Simulation summary

monoclinic Br3Pd in No. 15; r2SCAN+rVV10 shifted to the HSE06 gap; index of refraction at 589 nm for light polarized 23° from the c-axis: 2.90; n_b(589 nm): 3.52; RI at 589 nm (vibration direction 34° from a): 3.75
tetragonal La3N5W in No. 140; DFT (r2SCAN); EFG V_zz (W): -5.43 ×10²¹ V/m²; EFG asymmetry (W): 0.00
rhombohedral AgF6Pu in No. 148; DFT (r2SCAN); shortest Pu–F bond length: 2.08 Å; shortest Ag–F bond length: 2.35 Å
rhombohedral F6Fr3Yb in No. 166; DFT (r2SCAN); average volume per atom: 25.9 Å3/atom
NbV2Sn in P4/mmm; DFT (r2SCAN) (remark: With all its spins parallel, the crystal lies 89 meV per spin above this order in r2SCAN, which is far more than in the model. So its spins don't follow the model, and none of these values can be relied on); avg. spin mag. moment per V (own + induced): 1.56 μ_B
trigonal F9K3NaPd2 in No. 164; DFT (r2SCAN); ab-plane effective electron mass: 7.3 m₀; c-axis electron effective mass: 7.7 m₀
Ba4CePu3O12 in Cm; r2SCAN+U; average volume per atom: 17.1 Å3/atom
CsAgO2 in Cmcm; DFT (r2SCAN); hole effective mass along the c axis: 1.3 m₀; m_h* along a: 6.5 m₀; hole effective mass along the b axis: 8.8 m₀
orthorhombic BaGe2; DFT (r2SCAN); average atomic basin volume of barium from Bader analysis: 29.3 Å³; average atomic basin volume of germanium from Bader analysis: 31.3 Å³
monoclinic BiCoZr3 in No. 11; DFT (r2SCAN); elastic tensor component C46: -7.9 GPa
monoclinic Au2Sn2Sr in No. 11; DFT (r2SCAN); R at λ = 450 nm: 46 %; R at λ = 550 nm: 47 %; R at λ = 633 nm: 58 %; R at λ = 650 nm: 60 %
PtSbP in P21/c; DFT (r2SCAN); 400–700 nm absorption cross section per volume of a sphere in water in the small-particle limit: 7.2 μm²/μm³; 700–1350 nm absorption cross section per volume of a sphere in water in the small-particle limit: 1.3 μm²/μm³
orthorhombic CuGaHf2 in No. 38; DFT (r2SCAN); abs(C_Q) for Ga: 31.7 MHz; max. NQR freq. (Ga): 15.9 MHz
VRh4Zn2Ga in P4/mmm; DFT (r2SCAN); shear elastic modulus: 82.4 GPa; Young's modulus E: 220 GPa; Poisson's ratio: 0.33; volumetric mass density: 10.3 g/cm^3; B: 220 GPa; universal elastic anisotropy (A_U): 0.51
YNbB4 in Immm; DFT (r2SCAN); R at λ = 450 nm: 45 %; R at λ = 550 nm: 51 %; R at λ = 633 nm: 52 %; R at λ = 650 nm: 53 %
GdAg2Si2 in I4/mmm; DFT (r2SCAN); net magnetization: 0.00 μB per atom
SrGaSi in P-6m2; DFT (r2SCAN); Re(ε) at 633 nm: 8.8; imaginary part of the dielectric constant at a wavelength of 633 nm: 7.4
monoclinic MgSe7Y4 in No. 8; r2SCAN+rVV10; 4d-projected electron count per Y site in the occupied bands: 1.8; 4p-projected electron count per Se site in the occupied bands: 4.8; Se 4p-band center vs. VBM (occupied states): -2.38 eV
orthorhombic Mo2Si6Ta in No. 21; DFT (r2SCAN); EFG V_zz (Ta): -9.01 ×10²¹ V/m²; EFG asymmetry (Ta): 0.21; abs(C_Q) for Ta: 690 MHz; max. NQR freq. (Ta): 147 MHz; EFG V_zz (Mo): -2.81 ×10²¹ V/m²; EFG asymmetry (Mo): 0.28
monoclinic Cr5Se2Te6 in No. 12; DFT (r2SCAN); calculated fundamental gap including spin–orbit effects: 0.00 eV
ErPt3Al5 in Pnma; DFT (r2SCAN); bulk modulus K: 145 GPa
Cs2PrSmSe4 in P2/m; r2SCAN+rVV10; ΔE(VB1–VB2): 0.00 eV
rhombohedral Br6CaGeTl2 in No. 146; r2SCAN+rVV10; ab-plane hole mass: 1.8 m₀; hole effective mass along the c axis: 2.6 m₀
PuAl3 in Pm-3m; DFT (r2SCAN); average Bader charge of Pu: 0.50 e; average Bader charge of Al: -0.17 e
orthorhombic ordered VW0.25Mo0.75 in No. 47; DFT (r2SCAN); CIE L*: 81; a* (CIELAB colour): -2; CIE b*: 2; chroma in the CIE L*a*b* colour space: 2
Pd3Au2Al2 in C2/m; DFT (r2SCAN); average atomic basin volume of palladium from Bader analysis: 17.5 Å³; average atomic basin volume of gold from Bader analysis: 22.0 Å³; average atomic basin volume of aluminum from Bader analysis: 6.1 Å³
CaScAgSn in F-43m; DFT (r2SCAN); electronic DOS at the Fermi energy: 0.53 per eV per atom
hexagonal Cu2PaSn in No. 194; DFT (r2SCAN); E_f: -0.21 eV atom⁻¹
tetragonal InPd5Sc4 in No. 123; DFT (r2SCAN); shortest Sc–Pd bond length: 2.82 Å; shortest Pd–In bond length: 2.86 Å
rhombohedral Au2Pt3 in No. 166; DFT (r2SCAN); R at λ = 450 nm: 62 %; R at λ = 550 nm: 67 %; R at λ = 633 nm: 70 %; R at λ = 650 nm: 71 %
monoclinic AcO4RbTi in No. 11; DFT (r2SCAN); E_f: -3.12 eV atom⁻¹
orthorhombic SbScZr2 in No. 63; DFT (r2SCAN); 3d-projected electron count per Sc site in the occupied bands: 1.8; barycentre of the filled part of the Sc 3d band referenced to the Fermi energy: -1.74 eV; 4d-projected electron count per Zr site in the occupied bands: 3.2; barycentre of the filled part of the Zr 4d band referenced to the Fermi energy: -1.49 eV; 5s-projected electron count per Sb site in the occupied bands: 1.5; barycentre of the filled part of the Sb 5s band referenced to the Fermi energy: -10.09 eV